Ni (111)/cubic GeTe (111) interface by r2SCAN+rVV10 → shortest interatomic distance across the interface 2.33 Å, interface dipole 0.73 eV
Sb_Si substitutional impurity at the NiSi(100)∥Si(111) interface, 1.3×10¹⁴ per cm² by HSE (remark: the contact is strongly strained; an idealized interface; the same calculation in r2SCAN failed its lab check) → ΔE vs. main interface site (Si site, Si interior) 0.76 eV, ΔE (substituting for Si in Si atomic layer 3, relative to the main interface site) 0.24 eV, relative energy when substituting for Si in the first Si atomic layer (main interface site = 0) 0.00 eV, E(Si site, bulk NiSi) − E(main interface site) 0.78 eV
yttrium substitution for titanium at the TiSi(111)/Si(001) interface, 1.12×10¹⁴ per cm² by HSE (remark: an idealized interface; the same calculation in r2SCAN failed its lab check) → substitutional impurity energy on the titanium site in the second atomic plane of TiSi, referenced to the principal interface site 0.00 eV, E(Ti site, bulk TiSi) − E(main interface site) 1.55 eV
LaOF (001)/Ca4Al6O13 (100) interface by r2SCAN+rVV10 → W_sep 1.15 J m⁻², shortest interatomic distance across the interface 1.75 Å, interface dipole 1.70 eV
Mg3Nb6O11 (11-20)/HfSe3 (001) interface by r2SCAN+rVV10 → W_sep 1.27 J m⁻², shortest interatomic distance across the interface 2.52 Å, interface dipole -1.08 eV
TaO1.52N0.65/Si3Ge insulator-semiconductor interface by r²SCAN (remark: a learned potential made the glass; this method failed its lab check) → density of the dielectric 7.720 g/cm3, high-frequency dielectric constant of the insulator 5.346
I-42d CuInS2(103) on C2/c Y2MoO6(110) by r2SCAN+rVV10 → W_sep 0.84 J m⁻², shortest interatomic distance across the interface 2.11 Å, interface dipole 0.42 eV
NaRhO2 (0001)/TlF (001) interface by r2SCAN+rVV10 → W_sep 1.02 J m⁻², shortest interatomic distance across the interface 2.16 Å, interface dipole -1.82 eV
junction between BaSnO3 and PbHf0.25Sn0.75O3 grown on PrScO3(001) by a dielectric-dependent hybrid with spin–orbit coupling → valence band offset ΔE_v (positive if lower in the second layer) -1.098 eV, calculated bandgap of the first layer 3.555 eV, calculated bandgap of the second layer 3.435 eV
Ta2AlC contact to Ge (110) by r²SCAN → interface energy E_int 0.54 J m⁻²
2D heterostructure HfS2/CdPSe3 by r2SCAN+rVV10 with HSE06 band edges (remark: this method failed a lab check: barrier for holes) → valence band offset ΔE_v (positive if lower in the top layer) 0.622 eV
Mo (110)–CuAl2-type Ta2Si (112) interface by r2SCAN+rVV10 → W_sep 4.63 J m⁻², effective work of adhesion min(W_sep, 2γ_metal) 4.63 J m⁻², contact angle 68 degrees, equilibrium interfacial distance d_0 2.07 Å